First-principles data

In-Zn-O in the amorphous phase (In:Zn at. ratio 1:3), O vacancy (charge +1; the missing O was bonded to 2 In and 2 Zn; nearest metals Zn at 1.8 Å, In at 2.1 Å, Zn at 2.2 Å, In at 2.9 Å and Zn at 3.0 Å); HSE06 (remark: not checked against measurements; a learned potential made the glass; it may ionize in a larger cell); energy relative to the average of the two neighboring charge states (positive if this form is never stable) 0.51 eV
reaction SiFI3* → SiFI2* + I* on NiSi(111); non-spin-polarized r2SCAN+rVV10//rev-vdW-DF2 (remark: the same calculation in rev-vdW-DF2 missed its lab check; these minima needn't be the lowest); ΔE‡_fwd relative to the local minimum adjoining the TS on the reactant side 0.146 eV; reverse activation barrier from the local minimum immediately after the transition state 1.733 eV
single Y atom on a freestanding hexagonal-phase SiO2 bilayer, pristine; rev-vdW-DF2 on r2SCAN+rVV10 geometries (remark: not checked against measurements; the path didn't fully converge; a trap on the path costs more to leave); cross-layer diffusion barrier starting at the landing site 1.43 eV
gas-phase dissociation BMe2I⁻ → BMeI⁻ + CH3; ωB97M-V//ωB97X-D3(BJ) (remark: not checked against measurements; the ion is at best metastable); dissociation energy (T = 0 K) 3.37 eV
a Ga dangling bond (backed by three As) near the interface of Al2O3 on In0.5Ga0.5As(110), 0.8 Å into the In0.5Ga0.5As from interface 2, the lower (110) face of In0.5Ga0.5As against Al2O3; TASK (remark: one site in one model; the same calculation in HSE06 failed its lab check on Si and SiC); U_eff (q = 0) 0.20 eV
HfBr4 on bare θ-phase TaN(0001) terminating in Ta, coverage 1.12 per nm², reacted: split into HfBr2 (on Ta) and 2 × Br (on Ta), 2 Br-Hf bonds opened; r2SCAN+rVV10 (remark: this method missed its lab check; the surface is metastable, as it has a lower form; other products may be lower); reactive adsorption energy relative to the gas-phase molecule (negative = exothermic) -5.14 eV
SiCl3N(C(CH3)(NCH3))(CH3) adsorbed on Si-terminated MnP-type RhSi(011) (axes b < a < c); r2SCAN+rVV10//rev-vdW-DF2 (remark: the same calculation in rev-vdW-DF2 missed its lab check; a lower, chelated state may have been missed); surface binding energy of the adsorbate, Eb (negative if bound) -1.54 eV; formation energy with respect to gaseous CH4, NH3, SiH4, HCl and H2 0.39 eV
gas-phase dipolar dissociation e⁻ + RuI2(CO)2 → RuI2(CO)⁻ + CO⁺ + e⁻; r2SCAN-D4//ωB97X-D3(BJ) (remark: not checked against measurements); Eth (thermochemical, 0 K) 12.72 eV
wurtzite AlN with 8.33% Lu on the cation sublattice, (0001) film, -3% biaxial strain, one Al44Lu4N48 SQS, single-domain; r2SCAN+rVV10 (remark: this method missed its lab check); d33,f along the film normal 2.63 pm/V
ligand substitution reaction of [Ca(H2O)8]²⁺ with C6H5O7³⁻ that produces [Ca(C6H5O7)(H2O)5]⁻ and 3 H2O in aqueous medium, ligand, in any protonation state: citrate; ωB97M-V/SMD//B3LYP-D4 with 12 explicit outer waters (remark: this method missed its lab check; the method's mean absolute error on like measurements is 1.8 log units); log10 of the association constant at 25 °C 8.9; standard free energy of reaction (ΔG°_r, 25 °C) -51.0 kJ mol⁻¹
m-HfO2 (space group P21/c) with substitutional Y at 12.5% and Ce at 6.25% of cation sites plus charge-compensating vacancies at 3.12% of O sites, fully relaxed, single Hf26Y4Ce2O62 SQS; r2SCAN+rVV10; shortest edge length of the pseudo-cubic unit cell 5.184 angstrom; intermediate axis length of the pseudocubic unit cell 5.196 angstrom; pseudocubic long-axis length 5.348 angstrom
bixbyite In2O3, iron incorporated on the indium sublattice (FeIn), charge +2, spin 3/2, on the In site with 6 O at a mean 2.18 Å, about S6 symmetry, nucleus: O with 4 In at 2.11 to 2.25 Å, 4.02 Å from the atom with the most spin, mean of 6 alike; PBEsol on HSE06 geometries; isotropic hyperfine parameter a for ¹⁷O -0.50 MHz; axial component of the ¹⁷O hyperfine tensor, (A∥ − A_iso)/2 -0.55 MHz; oxygen-17 quadrupole coupling constant (QCC) 1.67 MHz; net unpaired spin inside the atomic Voronoi polyhedron 0.007 electrons
gas-phase dissociative ionization e⁻ + Ru(C4H6)(CO) → Ru(CO)⁺ + 1,3-C4H6 + 2 e⁻, ligand: butadiene; r2SCAN-D4//ωB97X-D3(BJ) (remark: not checked against measurements); Eth (thermochemical, 0 K) 10.48 eV
pristine α-Al2O3(0001), surface O atom (bonded to 3 Al, and to Mo of the adsorbate; 0.2 Å below the adsorbate-free surface's top heavy atom) beside the adsorbed product of the step MoF6 → MoF5* + F*, adsorbate coverage of 0.73 per nm²; r2SCAN on r2SCAN+rVV10 geometries (remark: the product may have lower forms); ground-state Bader charge of O -1.43 e
reaction H2O + GeH(GeH3)2(SiH3) → H2 + Ge(OH)(GeH3)2(SiH3) in aqueous solution, 1 molar in pure water, molecules treated as undissociated, explicit solvent omitted; ωB97M-V/C-PCM//B3LYP-D4 (remark: checked against only a few measurements); Gibbs free energy of reaction at 25 °C 9.4 kJ mol⁻¹
gas-phase dissociative ionization e⁻ + HNsBu2 → CH3CH2CHNHCH(CH3)CH2CH3 + CH3⁺ + 2 e⁻, parent molecule: di-sec-butylamine; ωB97M-V//ωB97X-D3(BJ); Eth (thermochemical, 0 K) 13.15 eV
ordered Hf0.5Zr0.5O2 (Cmmm), bromine incorporated on the oxygen sublattice (BrO), Wyckoff site 4g with 1 Hf and 2 Zr neighbors at an average distance of 2.10 Å; r2SCAN with HSE06 band edges + a polaron self-interaction correction (remark: such peaks were too low in GaN; this method missed its lab check on levels); PL peak position for radiative hole capture by the 0 charge state 3.81 eV
an intermediate of the gas-phase ligand exchange TaCl5 + Al(CH3)3 → Ta(CH3)Cl4 + Al(CH3)2Cl, singlet, with both the old and the new bonds; PW6B95-D3(BJ)//ωB97X-D3(BJ) (remark: not checked against measurements); 298 K enthalpy referenced to the isolated reactants -85.8 kJ mol⁻¹
BO(a) → B(a) + O(a) dissociation step on the Co/Si-terminated CoSi(100) facet; harmonic transition-state theory on RPBE//rev-vdW-DF2; 200 °C forward rate constant, log10(k/s⁻¹) -4.7; 300 °C forward rate constant, log10(k/s⁻¹) -1.6; 400 °C forward rate constant, log10(k/s⁻¹) 0.5; common logarithm of the rate constant of the back reaction in s⁻¹ per site, at 300 °C and unit coverages 12.3
an isolated pair of neutral Cd and Ta atoms, lowest electronic state found, positive if the Ta end is positive; scalar-relativistic r2SCAN; dipole moment μ at an interatomic distance of 0.4 Å 0.37 D; dipole moment μ at an interatomic distance of 0.45 Å 0.82 D; dipole moment μ at an interatomic distance of 0.5 Å 2.10 D; dipole moment μ at an interatomic distance of 0.6 Å -0.79 D; dipole moment μ at an interatomic distance of 0.7 Å 4.19 D; dipole moment μ at an interatomic distance of 0.8 Å 3.77 D
[CeF3(H2O)5]+ in aqueous media, dodecahedral, S = 0; ωB97M-V/SMD//B3LYP-D4 with no outer waters; Ce charge in Knizia's intrinsic atomic orbital scheme 1.42 e; ⟨q_IAO⟩ of the F ligands -0.45 e; mean q_IAO per H₂O ligand 0.18 e; IAO partial charge of the most positively charged hydrogen atom 0.432 e
coherent interface of Ir(111) with Ru(0001), near-coincidence match 1:1, rotated through 0°, Ru layer strained in plane by 0.5% and 0.5%; RPBE (remark: the same calculation in r2SCAN missed its lab check; an idealized interface); work of adhesion (W_adh) 4.60 J/m2
amorphous mixed oxide of indium, gallium and zinc in the atomic proportions 4:2:3, Ga atom (with a share of the trapped electrons; neighbours O at 1.87, 1.94, 1.97 and 2.32 Å; nearest metal In at 2.78 Å; 1.45 Å from the defect) at an O vacancy (charge 0; the missing O was bonded to 2 In and 1 Ga; nearest metals Ga at 1.4 Å, In at 1.8 Å, In at 2.3 Å, Zn at 2.7 Å and Zn at 3.4 Å); LAK ΔSCF on r2SCAN geometries (remark: not checked against measurements; a learned potential made the glass); gallium 2p core-level binding energy minus its mean value in the film without defects -0.44 eV
the aqueous cleavage of the Ge-Si bond of Ge(SiH3)(OH)2-SiH3 (a cluster model of SiGe) by water (helped by NH3), 3 further explicit waters, etchant at 1 mol/L, associative path; LC-ωPBE-D3(BJ)/SMD//B3LYP-D4 (remark: this method missed its lab check; the change with temperature is unreliable; ωB97M-V's barriers for Ge and SiGe are far above those from measured etch rates); log10(k_Eyring/s⁻¹) per bond at 80 °C with 1 mol/L etchant -6.2